Simulation summary

With r2SCAN+rVV10, we obtain for cubic NaCl(100) deposited on tetragonal LaOF(100), coincidence cell 2 a work of separation of 0.702 J/m², a shortest distance across of 2.38 Å and an interface dipole of 1.17 eV.
With r2SCAN+rVV10, we obtain for orthorhombic Pd₂B(101) deposited on hexagonal AlN(112̄0) (remark: this method failed a lab check: work of separation) a work of separation of 1.87 J/m².
Calculations on cubic AgCl(110) deposited on C-type Gd₂O₃(110) with r2SCAN+rVV10 yield a work of separation of 1.29 J/m², a shortest distance across of 2.15 Å and an interface dipole of 2.71 eV.
With r2SCAN+rVV10, we obtain for cubic NaBr(100) deposited on tetragonal AlGaAs₂(001) [zincblende (100)], coincidence cell 2 a work of separation of 0.415 J/m², a shortest distance across of 3.04 Å and an interface dipole of -0.601 eV.